DFT results

According to hybrid DFT (HSE06), the (10-10) surface of TaMoSi (P-62m) (11.9 Å film) has a calculated Eg of 0.00 eV.

According to hybrid DFT (HSE06), a (11-20)-oriented surface of Mg7Pd2Ag (P3m1, No. 156) (9.2 Å thick film) has a calculated Eg of 0.00 eV.

At the hybrid DFT (HSE06) level, the (100) surface of MnNiCu2 (I-4m2) (3.6 Å film) shows a calculated Eg of 0.00 eV.

According to hybrid DFT (HSE06), Ag2Al2STe3 (P1) has a calculated Eg of 2.10 eV.

According to DFT (r2SCAN), Pd3NiSiGe3 (Pm, No. 6) has a calculated Eg of 0.00 eV.

At the hybrid DFT (HSE06) level, the (010) surface of ScO2 (C2/m) (10.1 Å film) shows a calculated Eg of 4.26 eV.

At the hybrid DFT (HSE06) level, the (11-20) surface of Mg2SeTe (P3m1) (8.8 Å film) shows a calculated Eg of 3.41 eV.

According to hybrid DFT (HSE06), HfZrRuSi2 (C2/m) has a calculated Eg of 0.00 eV.

At the optB88-vdW level, Y2Sc4InGaC2 (I4/mmm) shows a calculated Eg of 0.00 eV.

At the DFT (r2SCAN) level, the (11-20) surface of SrCa2Mg2Ga2 (R-3m) (12.1 Å film) shows a calculated Eg of 0.00 eV.

According to DFT-PBEsol, a (100)-oriented surface of AgPSe (Pnma, No. 62) (12.3 Å thick film) has a calculated Eg of 0.00 eV.

According to hybrid DFT (HSE06), a (11-20)-oriented surface of α-SrUO4 (3.9 Å thick film) has a calculated Eg of 3.92 eV.

According to hybrid DFT (HSE06), a (101)-oriented surface of tetragonal U3Si (4.8 Å thick film) has a calculated Eg of 0.00 eV. In experiments on bulk U3Si (I4/mcm), the band gap is 0 eV (metallic, no gap).

At the rev-vdW-DF2 level, TaWCo3 (Cc, No. 9) shows a calculated Eg of 0.00 eV.

According to hybrid DFT (HSE06), the (100) surface of Zr5Ru (C2/m) (15.4 Å film) has a calculated Eg of 0.00 eV.

According to HISS, CoPd4 (C2/m, No. 12) has a calculated Eg of 0.00 eV.

At the hybrid DFT (HSE06) level, a (110)-oriented surface of HfZrRuRh (F-43m, No. 216) (9.1 Å thick film) shows a calculated Eg of 0.00 eV.

At the hybrid DFT (HSE06) level, VMoP2 (P-3m1, No. 164) shows a calculated Eg of 0.00 eV.

At the HISS level, SrAuZn3 (I4mm) shows a calculated Eg of 0.00 eV.

According to DFT-PBEsol, the (110) surface of MgZrPdAg (F-43m) (4.6 Å film) has a calculated Eg of 0.00 eV.

At the hybrid DFT (HSE06) level, Ti2AlO5 (Cmcm, No. 63) shows a calculated Eg of 0.00 eV.

According to r²SCAN+D3(BJ)-ATM+SOC, a (001)-oriented surface of Mg5Rh4Ga2 (P-1, No. 2) (14.9 Å thick film) has a calculated Eg of 0.00 eV.

According to DFT (r2SCAN), the (100) surface of Pd2AuGa2 (P4/mbm) (7.1 Å film) has a calculated Eg of 0.00 eV.

According to r²SCAN+SOC, TaTi3Mo2 (P4/mmm) has a calculated Eg of 0.00 eV.